Computed values

rVV10 gives VWSe2Te2 [P-6m2] a net magnetic moment μ of 0.16 μB/atom. SevenNet-l3i5 (machine-learned potential) gives HfAuAl [P6_3/mmc] (in the NbAuAl lattice) a lowest optical phonon frequency at Γ (imaginary shown as negative) of 14.30 cm^-1. RPA@r2SCAN gives boron monosulfide (BS) [P-3m1] a ΔEf of -0.60 eV atom⁻¹. mBEEF gives CsPbO6I [P312] a theoretical minimum direct energy gap of 2.024 eV.